Calculated properties

| compound | space group | case | method | result |
|---|---|---|---|---|
| orthorhombic Mg2ZnO3 | Immm | temperature: 300 | r2SCAN | proportion of heat-carrying phonon scattering due to four-phonon interactions in an r2SCAN BTE calculation at 300 K 10.8 %; phonon MFP at 50% of cumulative κL at 300 K from the Boltzmann transport equation with r2SCAN 173.1 nm |
| trigonal MnHfI6 | P-31c | temperature: 300 | r2SCAN+rVV10 | proportion of heat-carrying phonon scattering due to four-phonon interactions in an r2SCAN BTE calculation at 300 K 9.4 %; phonon MFP at 50% of cumulative κL at 300 K from the Boltzmann transport equation with r2SCAN 18.0 nm |
| orthorhombic GeTe (germanium monotelluride) | Cmcm | - | r2SCAN+D4 | proportion of heat-carrying phonon scattering due to four-phonon interactions in an r2SCAN BTE calculation at 300 K 15.5 %; phonon MFP at 50% of cumulative κL at 300 K from the Boltzmann transport equation with r2SCAN 17.1 nm; relative increase in κph at T = 300 K with all elements monoisotopic (r²SCAN including dispersion forces) 2.56 % |
| rhombohedral MnSnF6 | R-3 | temperature: 300 | r2SCAN | proportion of heat-carrying phonon scattering due to four-phonon interactions in an r2SCAN BTE calculation at 300 K 19.3 %; phonon MFP at 50% of cumulative κL at 300 K from the Boltzmann transport equation with r2SCAN 11.0 nm |
| monoclinic La2WN3 | C2/c | temperature: 300 | r2SCAN | proportion of heat-carrying phonon scattering due to four-phonon interactions in an r2SCAN BTE calculation at 300 K 2.6 %; phonon MFP at 50% of cumulative κL at 300 K from the Boltzmann transport equation with r2SCAN 68.4 nm |
| hexagonal Mn2V3O8 | P6_3mc | temperature: 300 | r2SCAN+rVV10 | proportion of heat-carrying phonon scattering due to four-phonon interactions in an r2SCAN BTE calculation at 300 K 3.4 %; phonon MFP at 50% of cumulative κL at 300 K from the Boltzmann transport equation with r2SCAN 24.9 nm |